Compound	Symmetry	Theory	Remark	Calculated band gap [eV]	experiment
MgGa2Te2Se2	No. 5	HSE06	-	2.39	-
ordered In0.3Al0.7Sb	No. 8	HSE06 with spin-orbit coupling	-	1.14	-
Na2BaCuGaSi3	No. 31	r²SCANh	-	0.88	-
Nd7ThRu8O24	No. 25	r2SCAN	4f levels left out	0.00	-
MgCd2ZnTe4	I-42m	HSE06	-	2.14	-
Ca5Y4Ge10	No. 65	r2SCAN	-	0.00	-
MoSn15Ge8Si7As	No. 1	r²SCANh	-	0.11	-
Hf2Ta4C5	No. 15	r2SCAN	-	0.00	-
ZnAl6As4Se4	I-42m	an optimally tuned hybrid with spin-orbit coupling	-	2.89	-
GdCu16Cd8Sn7Te23S8I	P1	HSE06	-	0.65	-
BeSi2CN2	I-4m2	HSE06	-	3.18	-
Si6O11S2	C2	HSE06	-	3.29	-
Nb2O5	No. 92	r2SCAN	-	2.64	Nb2O5 (phase not stated): band gap = 3.49 eV (approximate)
Mg3Ga3N5	R3m	HSE06	-	2.30	-
Sc2Se2S	No. 12	G0W0 with spin-orbit coupling	-	1.96	-
Sr2Ca3V3O13	No. 174	HSE06	-	3.78	-